First-principles data

| formula | symmetry | system | method | remark | result |
|---|---|---|---|---|---|
| CsSrBiBr6 | P312, #149 | under biaxial strain of -1.6% in the (11-20) plane | DFT-r2SCAN | - | lowest optical phonon frequency at Γ (imaginary shown as negative) 11.08 cm-1; orientationally averaged electronic relative permittivity ε_r,∞ 2.926; long-wavelength index of refraction (isotropic average) 1.711 |
| Ba2Au2SnAs | P-6m2, #187 | - | rMS-RPBEl | doubtful: it includes the strain energy of another functional's geometry | formation energy from the elements -0.9 eV per atom |
| Mg3AuZn2 | P4/mmm | - | DFT-r2SCAN | - | D_calc 6.363 g/cm³; average nearest-neighbor distance 2.819 Å; cell parameter a 3.308 Å; unit-cell edge length c 9.552 Å; average distance from the Au site to its 8 nearest neighbors 2.813 Å |
| PtAg | P-3m1 | on the lattice of AuAg | DFT-r2SCAN | - | electronic DOS in a window of about ±0.2 eV centered on the Fermi energy 0.743 states/eV per atom; avg. Fermi velocity v_F 4.916 10⁵ m/s; polarization-averaged intraband plasma energy 6.126 eV; unscreened plasma energy in the basal plane 6.671 eV; c-axis unscreened plasma energy 4.858 eV; direction-averaged ρλ 9.040 10⁻¹⁶ Ω m² |
| Pt4Se3S | I-42m, #121 | - | HISS | - | V/N 21 Å³/atom |
| Rb2CaClI3 | Immm, #71 | - | DD-r2SCANH | - | calculated bandgap 6.5 eV |
| MgPt2In | P4/mmm, #123 | - | DFT-r2SCAN | - | lowest optical phonon frequency at Γ (imaginary shown as negative) 90.25 cm-1 |
| Ca2Zn3 | Immm, #71 | - | DFT-PBEsol | - | formation energy from the elements -0.3 eV per atom |